beta-Si3N4 (P63/m), C on N's site next to interstitial H, charge -1, spin 1/2, on the N site with 3 Si at a mean 1.74 Å, about Cs symmetry, nucleus: N with 3 Si at 1.71 to 1.74 Å, 1.74 Å from the atom with the most spin, mean of 2 alike, the lower in isotropic coupling's size of 2 such by DFT-HSE06 (remark: this charge is never the stable one) → nitrogen-14 hyperfine interaction tensor eigenvalue closest to zero 12.4 MHz, ¹⁴N HFC principal value A_ii (second largest in magnitude) 12.5 MHz, principal ¹⁴N hyperfine coupling constant of largest magnitude 15.8 MHz, core spin-polarisation contribution to the ¹⁴N Fermi contact term -0.54 MHz
InGaZnO4 (P2/m), N on O's site next to Zn on Ga's site, Ga and Zn ordered in rows, charge +3, spin 1/2, on the O site with 1 Ga and 3 In at a mean 2.15 Å, about C1 symmetry, nucleus: N with 2 O at 1.34 to 1.35 Å and 1 In at 2.28 Å, part of the defect and with the most spin by DFT-HSE06 → nitrogen-14 hyperfine interaction tensor eigenvalue closest to zero 3.12 MHz, ¹⁴N HFC principal value A_ii (second largest in magnitude) 4.53 MHz, principal ¹⁴N hyperfine coupling constant of largest magnitude 119 MHz, core spin-polarisation contribution to the ¹⁴N Fermi contact term -37.9 MHz
wurtzite GaN (P63mc), N on Ga's site, charge -1, spin 1/2, about Cs symmetry, nucleus: N with 3 Ga at 1.85 to 1.86 Å, 2.65 Å from the atom with the most spin by DFT-HSE06 → nitrogen-14 hyperfine interaction tensor eigenvalue closest to zero 10.6 MHz, ¹⁴N HFC principal value A_ii (second largest in magnitude) 10.6 MHz, principal ¹⁴N hyperfine coupling constant of largest magnitude 19.1 MHz, core spin-polarisation contribution to the ¹⁴N Fermi contact term -2.55 MHz
wurtzite OZn, N_O–V_Zn pair, charge 0, spin 1/2, about C1 symmetry, nucleus: N with 1 O at 1.37 Å and 2 Zn at 1.99 Å, part of the defect and with the most spin by DFT-HSE06 (remark: this charge is never the stable one) → nitrogen-14 hyperfine interaction tensor eigenvalue closest to zero 3.76 MHz, ¹⁴N HFC principal value A_ii (second largest in magnitude) 7.04 MHz, principal ¹⁴N hyperfine coupling constant of largest magnitude 114 MHz, core spin-polarisation contribution to the ¹⁴N Fermi contact term -36.6 MHz
w-AlN, N_i, charge 0, spin 1/2, about Cs symmetry, nucleus: N with 4 Al at 1.85 to 1.92 Å, 3.72 Å from the atom with the most spin, mean of 2 alike by DFT-HSE06 → nitrogen-14 hyperfine interaction tensor eigenvalue closest to zero 2.56 MHz, ¹⁴N HFC principal value A_ii (second largest in magnitude) 2.59 MHz, principal ¹⁴N hyperfine coupling constant of largest magnitude 5.99 MHz, core spin-polarisation contribution to the ¹⁴N Fermi contact term -0.96 MHz
Si2N2O (Cmc21), Zn on Si's site, charge -1, spin 1/2, about C1 symmetry, nucleus: N with 3 Si at 1.72 to 1.73 Å, 2.72 Å from the atom with the most spin by DFT-HSE06 → nitrogen-14 hyperfine interaction tensor eigenvalue closest to zero -0.21 MHz, ¹⁴N HFC principal value A_ii (second largest in magnitude) -0.37 MHz, principal ¹⁴N hyperfine coupling constant of largest magnitude 8.01 MHz, core spin-polarisation contribution to the ¹⁴N Fermi contact term -2.64 MHz
alpha-quartz O2Si (P3221, no. 154), Mg_Si–N_O pair, charge +1, spin 1, about C1 symmetry, nucleus: N with 1 O at 1.25 Å and 1 Si at 1.93 Å, part of the defect and with the most spin by DFT-HSE06 → nitrogen-14 hyperfine interaction tensor eigenvalue closest to zero 9.67 MHz, ¹⁴N HFC principal value A_ii (second largest in magnitude) 65.4 MHz, principal ¹⁴N hyperfine coupling constant of largest magnitude 71.1 MHz, core spin-polarisation contribution to the ¹⁴N Fermi contact term -37.1 MHz
monoclinic HfO2, N_O–N_O pair, charge +3, spin 1/2, on the O site with 3 Hf at a mean 2.08 Å and the O site with 3 Hf at a mean 2.08 Å, about C1 symmetry, nucleus: N with 1 N at 1.18 Å and 3 Hf at 2.33 to 2.84 Å, part of the defect and with the most spin, mean of 2 alike by DFT-HSE06 → nitrogen-14 hyperfine interaction tensor eigenvalue closest to zero -15.2 MHz, ¹⁴N HFC principal value A_ii (second largest in magnitude) -15.9 MHz, principal ¹⁴N hyperfine coupling constant of largest magnitude 50.3 MHz, core spin-polarisation contribution to the ¹⁴N Fermi contact term -20.9 MHz
alpha-Al2O3 (R-3c), C on Al's site next to N on O's site, charge -1, spin 1/2, about C1 symmetry, nucleus: N with 1 C at 1.38 Å and 3 Al at 1.90 to 2.01 Å, part of the defect, 1.38 Å from the atom with the most spin by DFT-HSE06 (remark: this charge is never the stable one) → nitrogen-14 hyperfine interaction tensor eigenvalue closest to zero -6.10 MHz, ¹⁴N HFC principal value A_ii (second largest in magnitude) -6.40 MHz, principal ¹⁴N hyperfine coupling constant of largest magnitude 11.1 MHz, core spin-polarisation contribution to the ¹⁴N Fermi contact term -4.34 MHz
rutile GeO2 (P42/mnm), N on O's site, charge 0, spin 1/2, about C2v symmetry, nucleus: N with 3 Ge at 1.91 to 1.93 Å, part of the defect and with the most spin by DFT-HSE06 → nitrogen-14 hyperfine interaction tensor eigenvalue closest to zero -7.84 MHz, ¹⁴N HFC principal value A_ii (second largest in magnitude) -8.35 MHz, principal ¹⁴N hyperfine coupling constant of largest magnitude 119 MHz, core spin-polarisation contribution to the ¹⁴N Fermi contact term -43.3 MHz
rock salt MgO, N_O, charge +1, spin 1, about D3d symmetry, nucleus: N with 6 Mg at 2.22 Å, part of the defect and with the most spin by DFT-HSE06 → nitrogen-14 hyperfine interaction tensor eigenvalue closest to zero -28.1 MHz, ¹⁴N HFC principal value A_ii (second largest in magnitude) 28.2 MHz, principal ¹⁴N hyperfine coupling constant of largest magnitude 28.2 MHz, core spin-polarisation contribution to the ¹⁴N Fermi contact term -37.1 MHz
h-BN, V_N, at the measured lattice, charge 0, spin 1/2, about Cs symmetry, nucleus: N with 3 B at 1.44 to 1.46 Å, 1.44 Å from the atom with the most spin, mean of 2 alike by DFT-HSE06 → nitrogen-14 hyperfine interaction tensor eigenvalue closest to zero 4.21 MHz, ¹⁴N HFC principal value A_ii (second largest in magnitude) 4.79 MHz, principal ¹⁴N hyperfine coupling constant of largest magnitude 7.02 MHz, core spin-polarisation contribution to the ¹⁴N Fermi contact term -0.01 MHz
bixbyite In2O3, N_i, charge 0, spin 1/2, about C1 symmetry, nucleus: N with 1 O at 1.34 Å and 3 In at 2.13 to 2.40 Å, part of the defect and with the most spin by DFT-HSE06 → nitrogen-14 hyperfine interaction tensor eigenvalue closest to zero -8.79 MHz, ¹⁴N HFC principal value A_ii (second largest in magnitude) -11.1 MHz, principal ¹⁴N hyperfine coupling constant of largest magnitude 74.8 MHz, core spin-polarisation contribution to the ¹⁴N Fermi contact term -27.9 MHz
c-Si, C_i–N_i pair, charge 0, spin 1/2, about Cs symmetry, nucleus: N with 3 Si at 1.72 to 1.77 Å, part of the defect, 2.56 Å from the atom with the most spin by DFT-HSE06 → nitrogen-14 hyperfine interaction tensor eigenvalue closest to zero -0.64 MHz, ¹⁴N HFC principal value A_ii (second largest in magnitude) -1.07 MHz, principal ¹⁴N hyperfine coupling constant of largest magnitude -1.44 MHz, core spin-polarisation contribution to the ¹⁴N Fermi contact term 0.22 MHz